Computed values

monoclinic La4B2N5 in C2/m, #12, neutral La vacancy (10-fold site), 33-atom cell; DFT-PBEsol; mean outward relaxation of the nearest neighbours around the defect: 0.185 Å; largest displacement of a host atom: 0.290 Å